Simulation summary

A complex of hydrogen in an interstitial position and a substitutional tellurium impurity (H_i–Te_Si) in Si (charge +1, C3v symmetry, local vibrational mode: the 2nd highest of 2, a bend or wag of H across its bond to Si, 2-fold degenerate) was studied in HSE06 at r2SCAN's lattice, where its harmonic wavenumber for a supercell of 64 lattice sites with single-k-point sampling equals 839 cm^-1. Within DFT-r2SCAN, C on Si's site in alpha-quartz SiO2 (space group P3221) (charge +1, C1 symmetry, local vibrational mode: the 2nd highest of 2) (remark: its lab check passed, but had no case like this) is found to have a harmonic frequency of 1499 cm^-1 and a harmonic frequency with ¹³C substituted for ¹²C at the defect C atom of 1461 cm^-1.